Calculated properties

DFT-r2SCAN gives the half-Heusler NbCoGe (110) surface (thickness t = 14.0 Å) an IP of 4.31 eV. DFT-r2SCAN gives MgCu$_2$P$_2$O$_8$ (space group #1) a length of lattice vector a of 4.836 angstrom, a cell parameter along the b axis of 5.291 angstrom and a lattice parameter c of 6.295 angstrom. mBEEF predicts that La$_4$ZnAl$_2$ (space group #166) has an electronic DOS in a window of about ±0.2 eV centered on the Fermi energy of 0.999 states/eV per atom. DFT-HSE06 predicts that CuZn2WO6 (space group P1) has a computed maximum bandgap in the neighbourhood of the Fermi energy of 3.137 eV, a computed electronic gap between occupied and empty levels of 3.137 eV and a maximum local spin moment of 0.756 Bohr magnetons. HSE03 gives FeSnPb$_2$O$_6$ (space group #146) (remark: doubtful: the run may have ended in a false, metastable or unconverged electronic or spin state) a maximum local spin moment of 1.952 Bohr magnetons. PET-OMat-S (machine-learned potential) predicts that tantalum replacing titanium in ScTiNi$_4$Al$_2$ (space group #123) (sublattice concentration 1/4) has a ΔE$_{sub}$ of 0.50 eV. r²SCAN+SOC gives a neutral hydrogen interstitial in VW$_7$ (space group #123) (V-rich limit, 32-atom supercell) (remark: doubtful: it includes the strain energy of another functional's geometry) a formation energy of 0.54 eV. DFT-PBEsol gives Pt substituting for Ge in Hf2Ge (space group I4/mcm) (1 in 8) an electronic DOS in a window of about ±0.4 eV centered on the Fermi energy of 0.642 states/eV per atom. DFT-HSE06 gives Ti$_2$AgAl$_3$ (space group #166) an electronic DOS in a window of about ±0.4 eV centered on the Fermi energy of 0.378 states/eV per atom and a spin polarization near E$_F$ of -43.17 %. DFT (LDA) predicts that strontium replacing sodium in NaAg$_2$AlF$_6$ (space group #148) (sublattice concentration 1/4) (remark: doubtful: it includes the strain energy of another functional's geometry) has a ΔE$_{sub}$ of -1.88 eV. HSE06+D3(BJ) predicts that a nanosheet of Hf$_2$NbSnS$_8$ (space group #10) (number of layers: 1) (remark: doubtful) has an E$_{vac}$ − E$_F$ of 5.52 eV. DFT-HSE06 predicts that Rb3LaCl6 (space group C2/m) has a computed band gap of 6.31 eV.